1. clean Ru(0001), reaction HfCl4 → HfCl3* + Cl* at a full inhibitor layer of butanethiol (bound by BuSH → C4H9S* + ½ H2; 5.7 per nm²), in-plane cell area 1.57 nm²: rev-vdW-DF2//r2SCAN+rVV10 (remark: not checked against measurements; the inhibitors move aside, over an unknown barrier) reaction energy to the adsorbed products, relative to the separated reactants 1.17 eV
2. SiH* + * → H* + Si* on Ni(111), with * a surface site: RPBE//rev-vdW-DF2 (remark: not checked against measurements) reaction energy with each species adsorbed separately -0.06 eV
3. reaction AlCpCl* → AlCl* + (Cp)* on Al-terminated RuAl(100): rev-vdW-DF2 (remark: this method puts whole depositions too far uphill) reaction energy with each species adsorbed separately 0.08 eV
4. decomposition of SiCH₂CHCH₂* into CH₂CHCH₂* and Si* over Ni/Si-terminated NiSi(111): rev-vdW-DF2 (remark: not checked against measurements; a pose that displaces a surface atom is lower) reaction energy with each species adsorbed separately -0.86 eV
5. the reaction NH* + O* → OH* + N* on Si-terminated CoSi2(111): RPBE//rev-vdW-DF2 (remark: not checked against measurements; the surface itself rearranges) reaction energy with each species adsorbed separately 0.54 eV
6. the reaction Ni(EtCp)2* → Ni(EtCp)* + (EtCp)* on Al/Ni-terminated NiAl(110): r2SCAN+rVV10//rev-vdW-DF2 (remark: this method puts whole depositions too far uphill) reaction energy with each species adsorbed separately -1.71 eV
7. a-HfO₂ with 6.7 F/nm², reaction F* + RuO4 → RuO4F* (bound by one of its O in the place of that F), in-plane cell area 1.19 nm²: rev-vdW-DF2//r2SCAN+rVV10 (remark: not checked against measurements; one patch of a glass that a learned potential made; the slab has a lower form) reaction energy to the adsorbed products, relative to the separated reactants 0.60 eV
8. Si₂₇C₁₈O₄₅H₅₄ model of organosilicate glass (SiCOH) with a methyl-to-silicon ratio of 2:3, reaction Si-O + HF → Si-F + H-O of one molecule with one Si-O bond, one bond chosen as representative, 1.63 Å long, coordination 3 O + 1 C at the attacked Si and 2 Si at the leaving O, angle at that O 148°: r2SCAN on r2SCAN+rVV10 geometries (remark: the same calculation in r2SCAN+rVV10 missed its lab check on reaction energies; the glass is a bond-switching model) energy of reaction from the separated gas molecule and glass, negative when energetically favored -0.25 eV
9. clean Cu(111), reaction [CH2O3S]H* + RuO4 → [CH2O3S]ORuO2(OH)* at a full inhibitor layer of methanesulfonic acid (bound by MeSO3H → CH3SO3* + ½ H2; 5.4 per nm²), in-plane cell area 1.48 nm²: r2SCAN+rVV10 (remark: not checked against measurements; the reference layer relaxed to a lower form) reaction energy to the adsorbed products, relative to the separated reactants -1.19 eV
10. reaction IrF* → Ir* + F* on Ir(111) precovered with 3.9 CO per nm², slab cell with a surface area of 1.03 nm²: r2SCAN+rVV10//rev-vdW-DF2 (remark: this method puts whole depositions too far uphill) reaction energy with each species adsorbed separately 1.42 eV
11. amorphous SiO₂ with 4.1×10¹⁴ OH/cm², reaction OH* + CF3COOH → O2CCF3* + H2O, in-plane cell area 1.45 nm²: ωB97M-V//r2SCAN+rVV10 (remark: not checked against measurements; one patch of a glass that a learned potential made; the slab has a lower form) reaction energy to the adsorbed products, relative to the separated reactants -0.51 eV, reaction energy to the fully separated products, referenced to the separated reactants 0.08 eV, reaction energy from the separated reactants to the separated products, with the surface annealed -0.08 eV, gaseous product desorption energy 0.59 eV
12. dissociation of adsorbed BCl₃ into adsorbed BCl₂ and Cl on W(110): optB88-vdW//rev-vdW-DF2 (remark: not checked against measurements) reaction energy with each species adsorbed separately -0.86 eV
13. hydrogen-free a-SiOC containing 9 at.% carbon (Si₄₂C₁₀O₆₄ cell), reaction Si-O + H2O → Si-OH + H-O of one molecule with one Si-O bond, one bond chosen as representative, 1.61 Å long, coordination 4 O at the attacked Si and 2 Si at the leaving O, angle at that O 129°: PBE0-D3(BJ) on r2SCAN+rVV10 geometries (remark: the same calculation in r2SCAN+rVV10 missed its lab check on reaction energies; the glass is a bond-switching model; the attacked bond doesn't fully break) energy of reaction from the separated gas molecule and glass, negative when energetically favored 0.40 eV
14. CH₂CHCH₂* dissociation to CH₂CHCH* + H* on Si-terminated IrSi(011) (cell axes ordered b < a < c): RPBE//rev-vdW-DF2 (remark: not checked against measurements) reaction energy with each species adsorbed separately 0.24 eV
15. amorphous Si₃N₄ network, reaction Si-N + NH3 → Si-NH2 + H-N of one molecule with one Si-N bond, at a typical 1.84 Å bond making Si–N–Si angles of 102° and 118°, target Si bonded to 4 N, leaving N to 3 Si: PBE0-D3(BJ) on r2SCAN+rVV10 geometries (remark: the same calculation in r2SCAN+rVV10 missed its lab check on reaction energies; a learned potential made the glass; other bonds change too) energy of reaction from the separated gas molecule and glass, negative when energetically favored 1.09 eV
16. surface reaction N₂H₄(ads) → 2 NH₂(ads) on Rh(111) with 1.9 preadsorbed acetylacetonate ligands per nm², 1.57 nm² cell, acac: acetylacetonate: RPBE//rev-vdW-DF2 (remark: not checked against measurements) reaction energy with each species adsorbed separately -0.96 eV